bare Mo(110), reaction GaCl3 → GaCl2* + Cl* at a full inhibitor layer of (dimethylamino)trimethylsilane (bound by SiMe3(NMe2) → SiC5H14N* + ½ H2; 2.0 per nm²), 1.54 nm² cell; r²SCAN+rVV10 (remark: not checked against measurements; a lower path may exist; the inhibitors move aside, over an unknown barrier; the top may be a constrained point on the way into the layer); ΔETS (vs. separated reactants): -0.21 eV